DFT results

GGA-PBE gives LuSeCl [P2_1/m, monoclinic] a calculated band gap of 2.79 eV.

r²SCAN predicts that tetragonal CrB [I41/amd] has a calculated band gap of 0.00 eV. In the lab, CrB (orthorhombic, Bf type, Cmcm) shows a band gap of 0 eV (metallic, no gap).

r²SCAN predicts that SrBi2O6 [P-31m] has a calculated band gap of 1.77 eV. Experimentally, SrBi2O6 (P-31m) has an optical gap of 2.0 eV (diffuse reflectance).

HSE predicts that K4MgZnO4 [I222] has a calculated band gap of 3.98 eV.

HSE gives Y2CF2 [P-3m1] a calculated band gap of 1.94 eV.

GW (G0W0 from r2SCAN) predicts that HgZn2S3 [Cmc21] has a calculated band gap of 2.39 eV.

r2SCAN+rVV10 gives CsIBr [I4/mmm] a calculated band gap of 2.34 eV.

r²SCAN gives RbAg(IO3)4 [C2, monoclinic] a calculated band gap of 1.58 eV.

HSE predicts that TlBr3 (thallium(III) bromide) [R-3m, rhombohedral] has a calculated band gap of 2.26 eV.

r²SCAN gives LaHfP2 [R-3m] a calculated band gap of 0.00 eV.

GGA-PBE gives Zr4CN2S2 [R-3m, rhombohedral] a calculated band gap of 0.00 eV.

an optimally tuned hybrid with spin-orbit coupling gives Ba4(O2)Br6 [P63mc] a calculated band gap of 6.68 eV.

r²SCAN gives PbTiSiO5 [C2/c, monoclinic] a calculated band gap of 2.30 eV.

HSE predicts that KMg2BiTe [I4mm] has a calculated band gap of 1.73 eV.

HSE predicts that BaAuH [P4/nmm, tetragonal] has a calculated band gap of 1.04 eV.

HSE predicts that LaO3H3 [C2/m] has a calculated band gap of 5.09 eV.